Within rev-vdW-DF2//r2SCAN+rVV10, GaEt3 adsorbed on bare β-Ga2O3(010) (coverage 0.73 per nm², reacted: split into GaC4H10 (on O) and C2H5 (on Ga), 1 Ga-C bond opened) (remark: not checked against measurements; the surface is metastable, as it has a lower form; other products may be lower) is found to have a reactive adsorption energy from the gas (negative if exothermic) of -3.36 eV.
the Si–N bond-breaking reaction of SiF3-NHSiH3 (a cluster representing silicon nitride) with F⁻ and NH4⁺ in water (associative mechanism, 3 additional explicit waters, preformed etchant complex at 1 mol/L) was studied in r2SCAN-D4/SMD//B3LYP-D4 (remark: this method missed its lab check; the change with temperature is unreliable; ωB97M-V's Si-N barriers are far below those from measured etch rates), where its log10 of the Eyring rate per bond in s⁻¹ (80 °C, 1 mol/L of preassociated etchant) equals 7.1.
a shorted capacitor of polar (Pca21) Hf0.5Zr0.5O2 (111) between Ru(0001) electrodes (6 cation planes thick, ordered alloy, hcp Ru strained to fit the film, abrupt single-domain model, polarization counted from cubic fluorite, with W in place of all the outermost cations and 1 O added for each outermost cation at its top interface, at the bottom electrode) was studied in TASK on r2SCAN+rVV10 geometries (remark: the same calculation in r2SCAN+rVV10 missed its lab check; includes any change in the interface's bonding), where its change in the electron barrier on polarization switching (pointing away from the electrode minus toward it) equals -0.23 eV.
gas-phase SiH2Cl2 activation by RhCl(CO)2 through oxidative addition to yield Rh(SiH2Cl)Cl2(CO)2 was studied in r2SCAN-D4//ωB97X-D3(BJ) (remark: the same calculation in ωB97M-V missed its lab check on transition metals' reaction enthalpies), where its reaction enthalpy at 298 K equals -44.9 kJ/mol.
SrNi4Sn2 (I4/mcm) (r2SCAN-relaxed structure) was studied in PBEsol, where its mean Fermi velocity equals 3.38 ×10⁵ m/s.
Bis(ethylcyclopentadienyl)ruthenium adsorbed on amorphous Al2O3 with 7.2 OH per nm² (1.11 nm² cell, gas at 10 Pa) was studied in transition-state theory on rev-vdW-DF2//r2SCAN+rVV10 (remark: not checked against measurements; includes a surface proton's move; one patch of a glass that a learned potential made; the slab has a lower form), where its log10 of the equilibrium fractional coverage by the intact molecule, ignoring reactions (250 °C) equals -5.2.
Within rev-vdW-DF2, interstitial H in the Ru(10-10) subsurface (1.4 H nm⁻², minimum-energy subsurface site no deeper than 2.15 Å) is found to have a vibrational frequency of H in the fixed host (lowest of three modes) of 827 cm⁻¹, a vibrational frequency of H in the fixed host (middle of three modes) of 940 cm⁻¹ and a vibrational frequency of H in the fixed host (highest of three modes) of 1021 cm⁻¹.
the product complex for the gas-phase ligand-exchange reaction VCl4 + Al(CH3)3 → V(CH3)Cl3 + Al(CH3)2Cl (multiplicity = 2) was studied in PBE0-D3(BJ)//ωB97X-D3(BJ) (remark: not checked against measurements), where its enthalpy at 298 K relative to the separated reactants equals -113.9 kJ/mol.
NHNH adsorbed on the Rh (211) facet was studied in detailed balance with unit sticking on RPBE//rev-vdW-DF2 (remark: the same calculation in rev-vdW-DF2 missed its lab check on binding energies), where its log10 of the desorption rate constant in s⁻¹ (200 °C) equals 2.5, its log10 of the desorption rate constant in s⁻¹ (300 °C) equals 5.2 and its log10 of the desorption rate constant in s⁻¹ (400 °C) equals 7.0.
A Zn atom (bonded to 3 O; to 4 O without the defect; 2.80 Å from the defect) at an O vacancy (charge +2; the missing O was bonded to 4 Zn; nearest metals Zn at 2.3 Å, Zn at 2.7 Å, Zn at 2.8 Å, Zn at 3.4 Å and Zn at 3.7 Å) in amorphous ternary oxide containing gallium and zinc in a mole ratio of 1 to 5 was studied in HSE06 on r2SCAN geometries (remark: such values missed their lab check; a learned potential made the glass), where its quadrupole coupling C_Q of ⁶⁷Zn equals 44.0 MHz.
An O atom (bonded to 3 In and 1 Zn; 2.57 Å from the defect) at an O vacancy holding one H (charge +1; as H on metal; the missing O was bonded to 3 In and 1 Zn; nearest metals Zn at 1.9 Å, In at 2.1 Å, In at 2.2 Å, In at 2.4 Å and In at 3.6 Å) in amorphous In-Ga-Zn-O (In:Ga:Zn = 4:1:1) was studied in HSE06 on r2SCAN geometries (remark: such values missed their lab check; a learned potential made the glass), where its quadrupole coupling C_Q of ¹⁷O equals 4.66 MHz.
Within LAK + Landauer transport, an N-terminated rock-salt TiN(111) barrier layer of 11 atomic planes between bcc Mo(110) leads (listed bottom to top, 10:9:10 surface-cell match, strain ≤ 0.9%, close-packed rows parallel) (remark: the same calculation in r2SCAN missed its lab check on sharp joins of pure metals; an idealized interface) is found to have a specific resistance of 2.29 fΩ m², a mean electron reflection probability of 71.7 % and a Landauer conductance per area of 0.3132 ×10¹⁵ S/m².
decomposition of adsorbed CHCH(C)O to adsorbed CHCHO and adsorbed atomic carbon on the Mo(111) surface was studied in harmonic transition-state theory on optB88-vdW//rev-vdW-DF2 (remark: the same calculation in rev-vdW-DF2 missed its lab check on barriers), where its log10 of the forward rate constant in s⁻¹ (200 °C) equals 3.7, its log10 of the forward rate constant in s⁻¹ (300 °C) equals 5.4, its log10 of the forward rate constant in s⁻¹ (400 °C) equals 6.6 and its log10 of the backward rate constant in s⁻¹ (300 °C, per site at unit coverages) equals 5.1.
Within ωB97M-V//ωB97X-D3(BJ), the gas-phase release of a singly charged chlorine cation from VCl3(NCO)⁺ to form VCl2(NCO) (remark: not checked against measurements) is found to have a dissociation energy at 0 K of 6.62 eV.
SiF2CH3 on the mixed nickel/silicon-terminated NiSi (111) surface was studied in rev-vdW-DF2 (remark: this method missed its lab check), where its formation energy (against CH4(g), SiH4(g), HF(g) and H2(g)) equals -3.27 eV.
A Ti atom (bonded to 1 O at 2.00 Å and 5 N at 2.08 to 2.28 Å; in the electrode's outer plane) in a stack of TiN(001)/a-SiO2/TiN(001) (+1.7 O/nm²) was studied in r2SCAN ΔSCF (remark: atoms' shifts narrowly missed their lab check; one small model of the interface), where its core-level Ti 2p3/2 binding energy (from the Fermi level, calibrated to one measured line) equals 455.88 eV and its core-level Ti 2p binding-energy shift (relative to the mean line inside the electrode) equals 0.79 eV.
Within ωB97M-V/C-PCM//B3LYP-D4, the aqueous cleavage of the Hf-O bond of Hf(OH)3-OHf(OH)3 (a cluster model of HfO2) by OH⁻ (1 further explicit water, etchant at 1 mol/L, hydrolysis) (remark: this method missed its lab check; the metal has fewer neighbors than in many solids, so may react far more easily than its film; the metal may hold too few waters; with so few waters the separated reactants lie too high, so the etchant seems too reactive; ωB97M-V's barriers on metals are below measured ones; forms with a further bridge, which can be much lower, were left out) is found to have a Gibbs energy barrier at 25 °C (largest rise from the reactants or any minimum reached first) of 77.8 kJ/mol and a log10 of the Eyring rate per bond in s⁻¹ (25 °C, 1 mol/L of etchant) of -0.8.
Within ωB97X-D3(BJ), the reactant complex of the gas-phase oxygen transfer RhCl(PF3) + N2O → RhOCl(PF3) + N2 (triplet electronic state) is found to have an entropy at 298 K and 1 bar relative to the separated reactants of -119.3 J/(mol K), a Rh-N distance (additional bond between the two reactants) of 2.61 Å, a Rh-N Mayer bond order (additional bond between the two reactants) of 0.12, a total Hirshfeld charge on the first reactant's atoms of -0.06 e and a net spin population on the first reactant's atoms of 1.95.
Within PBEsol, the band of the wag of CH2 bonded to C and Si (mixed with the rock of CH3 bonded to C; one mode per cell) at the reacting site after the step N-H* + Si(nPr)Cl3 → N-Si(nPr)Cl2* + HCl on NH2/NH-terminated β-Si3N4(0001) (6.0 NH2 nm⁻², 6.0 NH nm⁻²) (lateral cell size 1.5 nm²) (remark: not checked against measurements; the product may have lower forms) is found to have an infrared intensity (per cell, field normal to the surface) of 0.9 km/mol.
Within LAK on r2SCAN geometries, an O atom (bonded to 2 In and 1 Ga; 2.95 Å from the defect) at an O vacancy (charge +2; the missing O was bonded to 1 In, 1 Ga and 2 Zn; nearest metals Ga at 2.4 Å, In at 2.5 Å, Zn at 2.5 Å, Zn at 2.8 Å and Ga at 3.2 Å) in amorphous InGaZnO4 of low density (5.53 g/cm³) (remark: such values missed their lab check; a learned potential made the glass) is found to have a quadrupole coupling C_Q of ¹⁷O of 5.60 MHz.
Within r2SCAN+rVV10, a vacuum-separated HfO2 (110) slab containing 8 cation layers and constructed from the monoclinic structure (space group P21/c) (1×2 lateral cell, bare surfaces) (remark: not checked against measurements; the k-mesh can miss a band edge) is found to have an ionisation energy (mean of both faces) of 6.09 eV, an electron affinity (mean of both faces) of 1.78 eV and a calculated band gap (counting any surface states) of 4.31 eV.
Within HSE06-D3//r2SCAN+rVV10, atomic O adsorbed on amorphous Si2N2O with 1.7 NH2, 3.4 OH and 3.4 NH per nm² (coverage 0.85 per nm²) (remark: not checked against measurements; one small patch, and a learned potential made the glass; the surface is metastable, as it has a lower form; a bond of the surface opens) is found to have an adsorption energy (negative if bound) of -3.29 eV and an adsorption energy (against half a free O2 molecule) of -0.57 eV.
Ni migration by the vacancy mechanism in Mo2N (I41/amd) (on Mo's site, paired with a vacancy of Mo) was studied in HSE06 on r2SCAN geometries (remark: not checked against measurements; the host's order may not be its lowest; the perfect host can distort, which makes this less sure; a lower path may be missing; activation energies built on it missed their lab check), where its upper bound on the migration barrier (in all three dimensions) equals 2.67 eV.
Within PBEsol (partly with r2SCAN force constants) + T-matrix and Boltzmann transport, B on Zn's site in zinc-blende ZnSe (charge +1, no free-carrier scattering, 1e20 defects/cm³) (remark: the same calculation in r2SCAN missed its lab check on dopants that give free carriers; the defect's scattering is probably a little low) is found to have a mean phonon-defect scattering rate from the force-constant change alone (0.5 THz) of 0.026 ns⁻¹, a mean phonon-defect scattering rate from the force-constant change alone (1 THz) of 0.72 ns⁻¹, a mean phonon-defect scattering rate from the force-constant change alone (1.5 THz) of 9.2 ns⁻¹, a mean phonon-defect scattering rate from the force-constant change alone (2 THz) of 37 ns⁻¹ and a mean phonon-defect scattering rate from the force-constant change alone (3 THz) of 61 ns⁻¹.
The band of the Si-O stretch of O bonded to Hf and Si (mixed with the Hf-O stretch of O bonded to Hf and Si; motion of the slab's own bonds; one mode per cell) at the reacting site after the step O-HfCl3* + H2S → O-HfCl2(SH)* + HCl (earlier: HfCl4 binds at O-H and loses Cl as HCl) on SiO2(101) (α-cristobalite, 4.9 single silanols/nm²) (lateral cell size 1.6 nm²) was studied in rev-vdW-DF2 (remark: the product may have lower forms), where its mean length of the stretching bonds equals 1.629 Å.
SiH3N(C(CH3)(NCH3))(CH3) adsorbed on Si-terminated MnP-type RhSi(011) (axes b < a < c) was studied in rev-vdW-DF2 (remark: some starts fell apart, so it may be short-lived), where its shortest bond from adsorbate N to surface Si equals 1.92 Å, its shortest bond from adsorbate H to surface Rh equals 1.96 Å, its longest C-N bond length within the adsorbate equals 1.47 Å, its C-C bond length within the adsorbate equals 1.50 Å, its N-Si bond length within the adsorbate equals 1.80 Å and its longest Si-H bond length within the adsorbate equals 1.52 Å.
Within PBEsol, O_i in an m-HfO2(010) stack between TiN(001) electrodes with 7.5 O/nm² in excess (interface 1, outermost electrode plane, sheet density 9.4×10¹³ cm⁻²) (remark: one site in one model; the defect moves or rebonds away from this site; includes a wider rearrangement of the stack; only its sign was checked against measurements) is found to have a shift of the electron barrier (positive if the effective work function rises) of -0.01 eV.
the gas-phase ion-pair formation e⁻ + Mn(EtCp) → Mn⁺ + EtCp⁻ + e⁻ was studied in ωB97M-V//ωB97X-D3(BJ) (remark: not checked against measurements), where its thermochemical threshold energy at 0 K equals 7.99 eV.
Within HSE06, phosphorus in an interstitial position (P_i) in cristobalite-like GeSe2 (I-42d) (Δμ_i = 0 for all elements, relative to the elemental phases) (remark: a lower state may be missing; not checked against measurements) is found to have a formation energy with Fermi level in mid gap of 2.03 eV, a most stable charge with Fermi level in mid gap of -1 e, a formation energy with Fermi level at valence band top (charge +1) of 1.28 eV, a formation energy with Fermi level at valence band top (charge 0) of 2.14 eV and a formation energy with Fermi level at valence band top (charge -1) of 3.27 eV.
Within r2SCAN, a freestanding (100) thin film (t = 1.16 nm) of Ta (Im-3m) (7 monolayers) (remark: not checked against measurements) is found to have an excess energy over the bulk crystal (0 K) of 0.523 eV/atom and an excess energy per nominal surface area (0 K) of 2.68 J/m².
a single interstitial Mo atom in a-La2O3 (charge state +1, E_F at midgap, averaged over the lowest-energy site of each cell) was studied in DD-PBE0 on r2SCAN geometries (remark: not checked against measurements; a learned potential made the glass; charge or spin leaves the guest in some cells; the glass settled further in some cells; this method may prefer other sites), where its solution energy (against a free Mo atom) equals -3.12 eV.
N on O's site in wurtzite ZnO (P63mc) (charge 0, spin 1/2, about Cs symmetry, nucleus: O with 4 Zn at 1.98 to 1.99 Å, 3.14 Å from the atom with the most spin) was studied in r2SCAN on HSE06 geometries (remark: its structure isn't quite that of the measured centre), where its quadrupole coupling eQVzz/h of ¹⁷O equals -0.85 MHz and its net spin on the atom (in its Voronoi cell) equals 0.051 electrons.